First-principles data

Task: estimate the hybrid DFT (HSE06) result for a technetium substitutional on hafnium in monoclinic hafnium oxide (charge -2, spin 1/2, about C1 symmetry, nucleus: Tc with 6 O at 2.07 to 2.33 Å, part of the defect and with the most spin) (remark: transition-metal guests' couplings missed their lab check; the orbital term is left out, and may be large).
Answer: A_iso(⁹⁹Tc) -367 MHz and ⁹⁹Tc dipolar hyperfine constant b (A∥ = a + 2b) 97.7 MHz

Q: What does DD-PBE0 on HSE06 geometries give for Tc on Ga's site in β-Ga2O3 (space group C2/m) (charge +1, spin 3/2, on the Ga site with 6 O at a mean 2.00 Å, about Cs symmetry, nucleus: Tc with 6 O at 1.97 to 2.05 Å, part of the defect and with the most spin) (remark: transition-metal guests' couplings missed their lab check; the orbital term is left out, and may be large)?
A: The A_iso(⁹⁹Tc) is -355 MHz and the ⁹⁹Tc dipolar hyperfine constant b (A∥ = a + 2b) is 4.32 MHz.

Task: estimate the PBEsol on HSE06 geometries result for Tc on Mg's site in MgO (space group Fm-3m) (charge 0, spin 1/2, about D4h symmetry, nucleus: Tc with 6 O at 2.15 to 2.21 Å, part of the defect and with the most spin) (remark: transition-metal guests' couplings missed their lab check; the orbital term is left out, and may be large).
Answer: A_iso(⁹⁹Tc) -246 MHz and ⁹⁹Tc dipolar hyperfine constant b (A∥ = a + 2b) -129 MHz